First-principles data

At the DFT-PBE level, TiVCl6 in Pnn2 shows an average volume per atom of 24.6 Å³ per atom.